Calculated properties

the barium tin sulfide BaSnS<sub>3</sub> (Pnma) was studied in an optimally tuned hybrid (PBE-based, with a spin-orbit correction), where its computed direct–fundamental bandgap difference (optimally tuned hybrid functional) equals 0.25 eV. Within an optimally tuned hybrid (PBE-based, with a spin-orbit correction), BYF (C2/m) is found to have a computed direct–fundamental bandgap difference (optimally tuned hybrid functional) of 0.06 eV. cesium aluminate (Fd-3m) was studied in an optimally tuned hybrid (PBE-based, with a spin-orbit correction), where its computed direct–fundamental bandgap difference (optimally tuned hybrid functional) equals 0.00 eV. Within an optimally tuned hybrid (PBE-based, with a spin-orbit correction), BaCuSF (P4/nmm) is found to have a computed direct–fundamental bandgap difference (optimally tuned hybrid functional) of 0.00 eV. Cd4Al6O12Te (I-43m) was studied in an optimally tuned hybrid (PBE-based, with a spin-orbit correction), where its computed direct–fundamental bandgap difference (optimally tuned hybrid functional) equals 0.00 eV.